First-principles data

r2SCAN+rVV10 run on pseudomorphic Mo on Rh(111), 2 monolayers (remark: the slab's magnetism may be an artefact) finished: E_vac − EF = 5.35 eV, minimum first-layer–substrate Rh distance = 2.66 Å, Bader partial charge per atom in the first layer = 0.34 e, absolute value of the Hirshfeld-projected spin moment per atom, top layer = 0.00 μ_B, first moment of the top layer's d-projected DOS relative to EF = -0.03 eV
harmonic transition-state theory on rev-vdW-DF2 run on reaction Ru(Me-amd)(CO)2* → Ru(Me-amd)(CO)* + CO* on Ru(10-11), Me-amd: N,N'-dimethylacetamidinate (remark: this method missed its lab check on barriers) finished: log10 k_fwd (s⁻¹) at 200 °C = 9.1, log10 k_fwd (s⁻¹) at 300 °C = 9.9, log10 k_fwd (s⁻¹) at 400 °C = 10.4
RPBE run on the Mo vacancy on Al/Mo-terminated A15 Mo3Al(211), ideal cut, lowest-energy termination (remark: the same calculation in r2SCAN missed its lab check on pure metals' adatoms; this ideal face wouldn't be stable in equilibrium) finished: migration energy barrier transverse to [01-1] = 1.82 eV, Ea of diffusion ⊥ [01-1], formation energy included, stoichiometric crystal at 300 °C = 2.13 eV
ωB97X-D3(BJ) run on gaseous ZrO⁺, doublet, cation of: zirconium monoxide finished: R_Zr–O = 1.682 Å
r2SCAN-D4//ωB97X-D3(BJ) run on dissociative electron attachment to gas-phase SbOF2 yielding F⁻ and SbOF (remark: not checked against measurements) finished: thermochemical reaction threshold ΔE(0 K) = -0.15 eV
DFT (r2SCAN) run on polar Pca2₁ Hf0.5Zr0.5O2 containing Mg on 3.12% of cation sites together with compensating O-site vacancies on 1.56% of O sites, (111) film at +1% biaxial strain, one quasi-random Zr16Hf15MgO63 cell, lowest unconstrained path found for polarization reversal in 32 formula units (remark: not checked against measurements; the saddle is unconfirmed) finished: ΔEsw (switching barrier) = 38.4 meV per formula unit
r2SCAN with HSE06 band edges run on GeSi3 in P-4m2, interstitial nickel atom, an ordered alloy (remark: a lower state may be missing; a further charge may be stable; this method missed its lab check) finished: only stable charge state = 0.00 e
PBEsol on HSE06 geometries run on beta-Si3N4 in P63/m, yttrium replacing silicon, charge 0, spin 1/2, about Cs symmetry, nucleus: Y with 5 N at 2.08 to 2.84 Å, part of the defect, 2.17 Å from the atom with the most spin finished: spin-up minus spin-down electron count in the atom's Voronoi cell = -0.003 electrons
HSE06 on r2SCAN+rVV10 geometries run on polar Pca2₁ phase of Hf0.25Zr0.75O2 with 6.25 cat.% Ge, stress-free, one quasi-random Zr23Hf7Ge2O64 cell (remark: not checked against measurements) finished: calculated energy gap (counting any defect levels) = 5.48 eV
DFT (r2SCAN) run on S substituting for Al at the Σ3 (112)[1-10] symmetric tilt grain boundary in CsCl-type NiAl, substituting for Al 1.3 Å from the boundary plane, one solute atom per 0.80 nm² (remark: not checked against measurements) finished: segregation energy relative to a substitutional site in bulk NiAl (negative = favorable segregation) = -0.82 eV
r2SCAN+rVV10 run on methylated silica glass (SiCOH) with three Si atoms for every two methyl groups (simulation cell Si27C18O45H54), one HF molecule, at one cell's lowest site, centred 2.59 Å from the nearest atom of the undisturbed glass, closest contact H to O 1.72 Å, at rest (remark: the glass is a bond-switching model) finished: Bader charge q_mol of the molecule = -0.04 e, bond length r of the molecule = 0.952 Å, maximum host-atom displacement = 0.15 Å, strain energy E_strain of the host glass = 0.05 eV
r2SCAN on HSE06 geometries run on wurtzite ZnO in P63mc, missing oxygen atom, charge +1, spin 1/2, about C3v symmetry, nucleus: O with 4 Zn at 1.94 to 1.99 Å, 1.94 Å from the atom with the most spin, mean of 3 alike (remark: this charge is never the stable one) finished: ¹⁷O quadrupole coupling constant = -0.75 MHz, spin-up minus spin-down electron count in the atom's Voronoi cell = 0.026 electrons
LAK on r2SCAN geometries run on InGaZnO4 in the amorphous state, O atom (bonded to 3 Ga and 1 Zn; 3.26 Å from the defect) at an O vacancy (charge 0; the missing O was bonded to 2 In, 1 Ga and 1 Zn; nearest metals In at 2.0 Å, In at 2.1 Å, Ga at 2.4 Å, Zn at 2.4 Å and In at 3.2 Å) (remark: such values missed their lab check; a learned potential made the glass) finished: ¹⁷O quadrupolar coupling constant C_Q = 3.38 MHz
B2GP-PLYP-D3(BJ)//ωB97X-D3(BJ) run on the gas-phase dissociative ionization e⁻ + MoOCl(NMe2) → MoO(NMe2) + Cl⁺ + 2 e⁻ (remark: not checked against measurements; a ground state's spin is unsure) finished: thermochemical reaction threshold ΔE(0 K) = 17.38 eV
transition-state theory on CCSD(T)//PBE0-D3(BJ) run on gas-phase reaction ZnI2 + H2S → ZnI(SH) + HI (remark: not checked against measurements; the saddle lies below the separated products; the barrier from the reactants' complex may be much higher) finished: log10 of the effective first-order rate constant in s⁻¹ for 100 Pa of coreactant at 200 °C = -2.3, log10 of the effective first-order rate constant in s⁻¹ for 100 Pa of coreactant at 300 °C = -1.2, log10 of the effective first-order rate constant in s⁻¹ for 100 Pa of coreactant at 400 °C = -0.4
HSE06 ΔSCF on r2SCAN+rVV10 geometries run on Si(100)-(2×1), with one Cl on each dimer atom, surface Si atom (bonded to Cl and 2 Si, and to C of the adsorbate; 1.9 Å below the adsorbate-free surface's top heavy atom) beside reacted HCOOH (inserted into a surface Si-Si bond), coverage 0.85 per nm² (remark: other products may be lower) finished: Si 2p3/2 binding energy (referenced to the vacuum level of the adsorbate-free surface, calibrated to one measured line) = 105.96 eV, binding energy offset of the silicon 2p3/2 photoemission peak from the substrate's own peak = 0.89 eV
a collision-limit estimate on r2SCAN-D4//PBE0-D3(BJ) run on the gas-phase reaction GaMe2(OPh) → GaMe2 + OPh (remark: not checked against measurements) finished: log10 of an upper bound on the high-pressure rate constant in s⁻¹ at 200 °C = -16.6, log10 of an upper bound on the high-pressure rate constant in s⁻¹ at 300 °C = -10.4, log10 of an upper bound on the high-pressure rate constant in s⁻¹ at 400 °C = -6.0
r2SCAN+rVV10 run on one Mo atom on substrate-free graphene with a hexagonal six-atom vacancy whose 6 undercoordinated edge atoms are exchanged for O, where it lands, in a periodic sheet of 66 atoms finished: electron work function at the surface on the atom's side = 3.91 eV
HISS + one-dimensional multiphonon theory with HSE06 coupling run on monoclinic ZrO2 in P21/c, Te on O's site, on the O site with 3 Zr neighbours at a mean 2.09 Å, net spin 0 μB at charge 0 and 1 μB at charge -1 (remark: from an extrapolated curve; near or past the s-wave limit, so it only shows fast capture; such values missed their lab check badly, and real capture can be far faster) finished: direct NMP electron capture cross section, 300 K, charge state 0 = 2.8e-14 cm²
B3LYP-D4/C-PCM with no outer waters run on [Ta(C10H12N2O8)(OH)(H2O)](aq), square antiprismatic, singlet, ligand bound by 2 amine N and 4 carboxyl O; ligand, in any protonation state: ethylenediaminetetraacetate finished: highest harmonic vibrational frequency = 3800 cm-1
r2SCAN+rVV10//rev-vdW-DF2 run on reaction Ta(N(CH3)2)3(NH3)* → Ta(N(CH3)2)3* + NH3* on N-terminated ε-TaN(10-11) (remark: this method puts whole depositions too far uphill) finished: ΔE of reaction with adsorbates at infinite separation = -1.04 eV
DFT (r2SCAN) run on amorphous Ga-Zn oxide (Ga:Zn = 1:2), O atom (bonded to 1 Ga and 2 Zn; to 1 Ga and 3 Zn without the defect; 3.97 Å from the defect) at an O vacancy holding two H (charge 0; as two H on metals; the missing O was bonded to 2 Ga and 1 Zn; nearest metals Ga at 1.8 Å, Zn at 2.0 Å, Zn at 2.5 Å, Zn at 2.6 Å and Zn at 3.5 Å) (remark: not checked against measurements; a learned potential made the glass; includes a lasting rearrangement of the glass; with the core hole its sign may differ) finished: initial-state contribution to the O 1s binding energy shift from the average over O atoms in the defect-free film = -0.05 eV, initial-state O 1s core-level shift (CLS) from the same atom's binding energy in the pristine structure = -0.43 eV
transition-state theory on optB88-vdW//r2SCAN+rVV10 run on clean TiN (100) facet, reaction MoOF4 → MoOF3* + F* at a full inhibitor layer of aniline (bound by aniline → C6H6N* + ½ H2; 4.5 per nm²), 1.78 nm² cell, gas at 10 Pa (remark: not checked against measurements; from a constrained structure, not a true saddle; the inhibitors move aside, over an unknown barrier; the top may be a constrained point on the way into the layer; with estimated vibrations) finished: log10 of the probability of reaction per gas-surface collision at 400 °C = -8.2
optB88-vdW//rev-vdW-DF2 run on layer of surface-bound NH on (131)-oriented C54-TiSi2 with silicon–titanium termination (unit cell with a < b < c), 1.11 nm² cell (remark: not checked against measurements; the surface itself rearranges) finished: average formation energy per adsorbate at a coverage of 10.9 nm⁻², relative to gas-phase NH3 and H2 = -0.73 eV, average formation energy per adsorbate at a coverage of 12.7 nm⁻², relative to gas-phase NH3 and H2 = -0.68 eV, average formation energy per adsorbate at a coverage of 14.5 nm⁻², relative to gas-phase NH3 and H2 = -0.58 eV, average formation energy per adsorbate at a coverage of 16.3 nm⁻², relative to gas-phase NH3 and H2 = -0.51 eV
ωB97M-V//r2SCAN+rVV10 run on Si0.5Ge0.5(100)-(2×1), with one F on each dimer atom, etch step (*Si)GeF3 + HF(g) → *SiH + GeF4(g) (HF breaking the last Ge-Si back bond; once the site has reacted with 2 F2), at a site where one Ge atom starts bonded to F at 1.70, F at 1.74, F at 1.75, Si at 2.38 Å, 1.22 nm² cell (remark: r2SCAN+rVV10 missed its lab check on barriers; one random arrangement of the alloy) finished: barrier height measured from the adsorbed state = 2.35 eV, saddle-point energy relative to the separated reactants = 2.01 eV, backward barrier from the adsorbed product state = 2.46 eV, overall barrier including desorption (largest rise from any state to a later one) = 2.35 eV
r2SCAN-D4//ωB97X-D3(BJ) run on gas-phase dissociation nPrNH2 → NH2CH2CH2 + CH3, parent molecule: propylamine (remark: not checked against measurements) finished: BDE at 0 K = 3.41 eV
PBE0-D3(BJ)/SMD//B3LYP-D4 with no outer waters run on the aqueous conversion of [Mn(CH2N5)(H2O)5]⁺ (octahedral, sextet, ligand bound by 1 ring N) to [Mn(CH2N5)(H2O)4]⁺ (trigonal bipyramidal, sextet, ligand bound by 1 ring N), balanced by liquid water; ligand, in any protonation state: 5-aminotetrazolate (remark: not checked against measurements) finished: standard ΔG at 25 °C = 12.3 kJ mol⁻¹
PBEsol on HSE06 geometries run on 4H-SiC, complex formed by oxygen replacing carbon and boron replacing silicon, 4H polytype, charge 0, spin 1/2, on the hexagonal site of C and the quasi-cubic site of Si, about Cs symmetry, nucleus: B with 3 C at 1.65 Å, part of the defect and with the most spin finished: isotropic ¹¹B hyperfine coupling constant = 23.3 MHz, axial part b of the boron-11 hyperfine tensor (where A∥ = a + 2b) = 13.0 MHz, ¹¹B quadrupolar coupling constant CQ = 2.65 MHz, spin-up minus spin-down electron count in the atom's Voronoi cell = 0.196 electrons
ωB97X-D3(BJ) run on first-order saddle point on the gas-phase protolysis pathway from AlH(CH3)2 + H2O2 to Al(CH3)2(OOH) + H2, singlet path finished: breaking Al–H bond length = 1.78 Å, Al-H Mayer bond order (breaking bond) = 0.54, breaking H–O bond length = 1.21 Å, H-O Mayer bond order (breaking bond) = 0.43, length of the forming Al–O bond = 1.95 Å, Mayer's bond order for the nascent aluminum-oxygen bond = 0.58
CCSD(T)//ωB97X-D3(BJ) run on the gas-phase dissociative ionization e⁻ + GeOBr → GeBr⁺ + O + 2 e⁻ (remark: not checked against measurements) finished: thermochemical reaction threshold ΔE(0 K) = 11.42 eV
ωB97M-V//ωB97X-D3(BJ) run on gaseous W(CO)(NH3), name: ammine(carbonyl)tungsten finished: W 6s character of the orbital vacated on vertical ionization = 60 %, W 5d character of the orbital vacated on vertical ionization = 33 %, √⟨r²⟩ of the orbital emptied upon vertical ionization = 2.0 Å
rev-vdW-DF2 run on AlH(CH3)Cl(ads) → AlHCl(ads) + CH3(ads) on mixed-terminated (Al/Rh) RhAl(110) (remark: this method puts whole depositions too far uphill; a bond is so stretched that an adsorbate may be little more than its pieces) finished: ΔE of reaction with adsorbates at infinite separation = 0.21 eV